Task: estimate the transition-state theory on rev-vdW-DF2//r²SCAN+rVV10 (no better than guessing on published processes) result for the initial uptake of triethylaluminium after the inhibitor aniline (100 Pa; a layer with a one-molecule gap in each cell wherever it stays) on bare Ru(0001) versus amorphous SiO2 with 4.1 OH per nm² (precursor at 10 Pa) (remark: this method missed its lab check on sticking probabilities; first steps on ideal surfaces, not a film's selectivity; one patch of a glass that a learned potential made; the slab has a lower form; this approach missed its lab check on selectivity; uptake on Ru(0001) may be too high).
Answer: log10 of the uptake rate on Ru(0001) over that on SiO2 (150 °C) 0.0, log10 of the uptake rate on Ru(0001) over that on SiO2 (250 °C) 0.0 and log10 of the uptake rate on Ru(0001) over that on SiO2 (350 °C) -0.1